First-principles data

harmonic transition-state theory on r2SCAN+rVV10//rev-vdW-DF2 predicts that Ti(C₆H₆)₂* → Ti(C₆H₆)* + C₆H₆* on the Si-terminated TiSi(210) surface (b < c < a) (remark: the same calculation in rev-vdW-DF2 missed its lab check on barriers; DFT didn't follow the whole path) has a log10 of the forward rate coefficient in s⁻¹ at 200 °C of 6.0, a log10 of the forward rate coefficient in s⁻¹ at 300 °C of 7.0, a log10 of the forward rate coefficient in s⁻¹ at 400 °C of 7.8, a base-10 logarithm of the per-site reverse rate constant in s⁻¹ at 300 °C and unit coverages of 0.3 and a log10 of the reactive sticking coefficient at 300 °C of -0.6.
harmonic transition-state theory on rev-vdW-DF2 predicts that the H-transfer step from adsorbed CH₂C(C)C(CH₃)CO to the Ru(10-15) surface, CH₂C(C)C(CH₃)CO* → CHC(C)C(CH₃)CO* + H* (remark: this method missed its lab check on barriers; the barrier may be far too high, as the path may not begin at the reactant's lowest pose) has a log10 of the forward rate coefficient in s⁻¹ at 200 °C of 5.3, a log10 of the forward rate coefficient in s⁻¹ at 300 °C of 6.9, a log10 of the forward rate coefficient in s⁻¹ at 400 °C of 8.0 and a base-10 logarithm of the per-site reverse rate constant in s⁻¹ at 300 °C and unit coverages of 6.6.
harmonic transition-state theory on RPBE//rev-vdW-DF2 predicts that the reaction SiN(CH3)2* + H* → HN(CH3)2* + Si* on Si/Ti-terminated C54-TiSi2(131) (axes a < b < c) has a log10 of the forward rate coefficient in s⁻¹ per surface site at 200 °C, for unit coverages of the reactants of 3.3, a log10 of the forward rate coefficient in s⁻¹ per surface site at 300 °C, for unit coverages of the reactants of 5.2, a log10 of the forward rate coefficient in s⁻¹ per surface site at 400 °C, for unit coverages of the reactants of 6.5 and a base-10 logarithm of the per-site reverse rate constant in s⁻¹ at 300 °C and unit coverages of 2.0.
harmonic transition-state theory on RPBE//rev-vdW-DF2 predicts that CH₃CHCH₂N(CH₃)CH₃(a) → CH₃CHCHN(CH₃)CH₃(a) + H(a) on the Al-terminated (001) face of θ-CuAl₂ has a log10 of the forward rate coefficient in s⁻¹ at 200 °C of 3.5, a log10 of the forward rate coefficient in s⁻¹ at 300 °C of 5.4, a log10 of the forward rate coefficient in s⁻¹ at 400 °C of 6.8 and a base-10 logarithm of the per-site reverse rate constant in s⁻¹ at 300 °C and unit coverages of 9.4.
harmonic transition-state theory on RPBE//rev-vdW-DF2 predicts that the H-transfer step from adsorbed HCOOH to the Mo(110) surface, HCOOH* → COOH* + H* has a log10 of the forward rate coefficient in s⁻¹ at 200 °C of 11.6, a log10 of the forward rate coefficient in s⁻¹ at 300 °C of 12.0, a log10 of the forward rate coefficient in s⁻¹ at 400 °C of 12.2, a base-10 logarithm of the per-site reverse rate constant in s⁻¹ at 300 °C and unit coverages of 5.9 and a log10 of the reactive sticking coefficient at 300 °C of -0.4.
harmonic transition-state theory on optB88-vdW//rev-vdW-DF2 gives the decomposition of adsorbed star-like C4 to adsorbed CCC and an adsorbed C atom over Ir(211) (star-C4: three bare carbon atoms around a fourth) (remark: the same calculation in rev-vdW-DF2 missed its lab check on barriers; the surface itself rearranges) a log10 of the forward rate coefficient in s⁻¹ at 200 °C of 4.3, a log10 of the forward rate coefficient in s⁻¹ at 300 °C of 6.0 and a log10 of the forward rate coefficient in s⁻¹ at 400 °C of 7.2.
harmonic transition-state theory on optB88-vdW//rev-vdW-DF2 gives *CH₃OH → *CH₂OH + *H on the Al/Sc-terminated Al₃Sc(111) facet (remark: the same calculation in rev-vdW-DF2 missed its lab check on barriers) a log10 of the forward rate coefficient in s⁻¹ at 200 °C of -2.3, a log10 of the forward rate coefficient in s⁻¹ at 300 °C of 0.2, a log10 of the forward rate coefficient in s⁻¹ at 400 °C of 2.0, a base-10 logarithm of the per-site reverse rate constant in s⁻¹ at 300 °C and unit coverages of 1.4 and a log10 of the reactive sticking coefficient at 300 °C of -7.8.
harmonic transition-state theory on optB88-vdW//rev-vdW-DF2 gives the reaction SiClOC(CH3)(CHC(CH3)(O))* → SiOC(CH3)(CHC(CH3)(O))* + Cl* on Si-terminated MnP-type RhSi(011) (axes b < a < c) (remark: the same calculation in rev-vdW-DF2 missed its lab check on barriers) a log10 of the forward rate coefficient in s⁻¹ at 200 °C of 8.0, a log10 of the forward rate coefficient in s⁻¹ at 300 °C of 8.8, a log10 of the forward rate coefficient in s⁻¹ at 400 °C of 9.4 and a base-10 logarithm of the per-site reverse rate constant in s⁻¹ at 300 °C and unit coverages of 11.9.